{"formula": "B₂AsP", "sg": "I4̄2d", "xc": "HSE06", "calculated direct band gap [eV]": 2.05}